Calculated properties

r²SCAN predicts that Cu2Pt3Pd2 (space group C2/m) has a permittivity at 633 nm (ε1) of -14 and a permittivity at 633 nm (ε2) of 22.
r²SCAN gives ZnRh2Mg3Y3 (space group P-62m) a width of hyperbolic range of 0.00 eV and a mean interband ε2 from 800 to 2500 nm of 43.
r²SCAN predicts that Zr5AgGe3 (space group P63/mcm) has a volume of 19.2 Å³ per atom.
r²SCAN gives TiSiTe6 (space group C2/m) a r2SCAN gap without the coupling of 0.39 eV.